Computed values

crystal & space group & system & method & remark & result \\
\hline
cubic SrHfPb$_2$O$_6$ & No. 216 & - & GAM & - & mean atomic volume 15.1 Å^3/atom \\
trigonal Hf$_3$Zr$_6$Ti$_3$Fe$_2$Se$_4$ & No. 157 & pressurized to 1.5 GPa & r2SCAN & - & calculated electronic band gap 0.00 eV \\
orthorhombic Sr$_2$Cu$_3$O$_5$ & No. 65 & +1% (010) biaxial strain & PBEsol & - & average DOS within approximately ±0.2 eV of the Fermi level 0.319 states/eV per atom; elastic strain energy 1.277 meV per atom; mean in-plane stress (negative in compression) 1.607 GPa \\
rhombohedral Sc$_4$CoCu$_2$Ga & No. 166 & - & r2SCAN+rVV10 & - & ΔH$_f$ -0.39 eV/atom \\
monoclinic HfZrSn$_2$S$_8$ & No. 12 & biaxially strained by +2.4% in the (001) plane, cell otherwise fixed & PBEsol & - & calculated direct band gap 0.154 eV \\
KNbO3 & P4mm & +5.4% shear strain between [110] and [001] & MACE-MPA-0+D3(BJ) (machine-learned potential) & - & elastic strain energy 8.064 meV per atom; τ 3.918 GPa \\
monoclinic Y$_3$Hg$_4$Al$_2$ & No. 12 & - & r2SCAN & - & density 9.023 g/cm^3; average nearest-neighbor distance 2.811 Å; a-axis lattice constant 10.98 Å; b-axis lattice constant 4.679 Å; unit-cell parameter c 8.884 Å; conventional unit-cell parameter β 115.1 deg \\
trigonal NbW$_3$S$_3$Se$_5$ & No. 156 & -2% (0001) biaxial strain & HSE06+D3(BJ) & - & average DOS within approximately ±0.4 eV of the Fermi level 0.221 states/eV per atom \\
trigonal PtAl$_5$ & No. 164 & - & r2SCAN & - & average DOS within approximately ±0.2 eV of the Fermi level 0.358 states/eV per atom \\
NiPd5 & C2/m & - & r2SCAN & - & mean distance d$_{avg}$ of the 12 nearest atoms from the Ni site 2.727 Å \\
tetragonal Ti$_2$TaNi & No. 123 & - & r2SCAN & - & ΔH$_f$ -0.18 eV/atom \\
tetragonal Cs$_4$RbAuO$_2$Te & No. 123 & fixed Cs$_4$RbAuO$_2$Se cell & SevenNet-0 (machine-learned potential) & - & bulk modulus 18 GPa \\
HfMnRhGe & F-43m & - & MS2 & - & electron effective mass m* 2.03 m0 \\
monoclinic Mo$_5$Cr & No. 12 & - & SCAN & - & average DOS within approximately ±0.2 eV of the Fermi level 0.564 states/eV per atom \\
PuRh3 & Pm-3m & +1.2% biaxial strain in the (111) plane & HSE06 & doubtful: the cells may be in different spin or electronic states, so their differences needn't come from the stated change & average DOS within approximately ±0.2 eV of the Fermi level 0.840 states/eV per atom; average band velocity magnitude at E$_F$ 3.917 10⁵ m/s; elastic strain energy -73.16 meV per atom; mean in-plane stress (negative in compression) 5.220 GPa \\
Ba2InSbP & P21/m & at 0.5 GPa & r2SCAN & - & a-axis lattice constant 8.177 Å; b-axis lattice constant 4.592 Å; unit-cell parameter c 10.17 Å; density 5.032 g/cm^3; average nearest-neighbor distance 2.853 Å; min. P–1NN distance 2.508 Å \\
C4H5N3O5 & P-1 & -1.5% biaxial strain in the (001) plane & HSE06+D3 & - & calculated direct band gap 3.772 eV \\
cubic Rb$_2$CdZnF$_6$ & No. 225 & - & r2SCAN & - & electron effective mass m* 0.45 m0 \\
Ti5Te8 & C2/m & - & PBEsol & - & ΔH$_f$ -0.75 eV/atom \\
Ni2CuSn4 & R-3m & - & r2SCAN & - & mean atomic volume 18.7 Å^3/atom \\
tetragonal FeRu$_5$Si$_4$ & No. 123 & - & mBEEF & not the ground state & net magnetization 0.42 μB per atom \\
orthorhombic Ag$_7$Al & No. 47 & - & PBEsol & - & ΔH$_f$ -0.04 eV/atom \\
orthorhombic Co$_2$NiAgAl$_4$ & No. 25 & fixed Co$_2$NiCuAl$_4$ cell & HISS & - & average DOS within approximately ±0.2 eV of the Fermi level 0.147 states/eV per atom \\
triclinic C$_4$H$_8$N$_2$O$_2$Se & No. 2 & -0.5% (010) biaxial strain & HSE06+D3 & - & calculated direct band gap 3.525 eV; harmonic mean of the directional hole effective masses 3.616 m0; mean in-plane stress (negative in compression) -0.052 GPa \\
rokühnite (H$_4$FeO$_2$Cl$_2$) & - & uniaxial [001] strain of +3%, laterally clamped & B3LYP & doubtful & calculated electronic band gap 3.37 eV \\
cubic NaCaPbNbO$_6$ & No. 216 & - & rev-vdW-DF2 & doubtful & harmonic mean of the directional hole effective masses 1.462 m0 \\
rhombohedral AgF$_2$H & No. 166 & -1% (0001) biaxial strain & PBEsol & without LO-TO splitting & maximum zone-center phonon frequency (no LO-TO splitting) 1586 cm^-1 \\
rhombohedral Ca$_2$AgPt$_3$ & No. 166 & - & LDA & - & average DOS within approximately ±0.2 eV of the Fermi level 0.572 states/eV per atom \\
calcium ferrite-type CaAl$_2$O$_4$ & No. 62 & pressurized to 4 GPa & r2SCAN & - & harmonic mean of the directional hole effective masses 1.371 m0 \\
triclinic Pd$_2$Li$_{13}$ & No. 2 & - & r2SCAN & - & mean atomic volume 17.4 Å^3/atom \\
rhombohedral PbMg$_4$SSe$_4$ & No. 160 & - & HSE06 & doubtful: it includes the strain energy of another functional's geometry & ΔH$_f$ -1.23 eV/atom \\
monoclinic C$_{20}$H$_{12}$N$_4$S$_4$ & No. 15 & - & r2SCAN+D3(BJ) & - & bulk modulus 13 GPa \\